Within GW (G0W0@PBE), tetragonal lanthanum tantalate in #115 is found to have a calculated E_g (direct) of 3.922 eV.
Within GFN1-xTB (tight binding), TaSi5C6 in P3m1 is found to have an elastic stiffness coefficient c33 of 392.2 GPa, an elastic stiffness coefficient c44 of 75.30 GPa, a VRH Poisson's ratio of 0.270, a polycrystalline longitudinal sound velocity of 8.348 km/s, a v_t (polycrystal) of 4.684 km/s and a Debye temperature Θ_D from the average sound velocity of 683.4 K.
trigonal hafnium oxide in #154 was studied in HSE06@PBE, where its calculated VBM–CBM gap equals 6.03 eV. Experiment gives HfO2 (phase not stated) a band gap of 5.8 eV.
orthorhombic Cu6ZnBi in #25 was studied in PET-OMat-S (machine-learned potential) (remark: doubtful: it relaxed to a cell whose proportions differ from the given one's by over 8%), where its ΔH_f equals 0.10 eV atom⁻¹.
cubic RbGaO2 in #227 (-1% biaxial strain parallel to (001)) was studied in DFT (LDA) (remark: doubtful), where its directionally averaged hole effective mass (harmonic mean) equals 1.931 m0.
HfVCN in R3m was studied in PET-OMat-S (machine-learned potential) (remark: without LO-TO splitting), where its highest Γ-point phonon frequency equals 659 cm^-1.
orthorhombic CsNaCd8Bi6 in #47 (-0.75% biaxial strain parallel to (001)) was studied in DFT (PBE), where its d_max from Cs to its first coordination shell equals 4.872 Å and its lattice strain perpendicular to the (001) planes equals 1.063 %.
Within MS2, monoclinic Ti5NbC3N3 in #8 (-2.4% [100] uniaxial strain, lateral dimensions fixed) is found to have a near-Fermi-level density of states (DOS, window half-width ≈ 0.4 eV) of 0.315 states/eV per atom.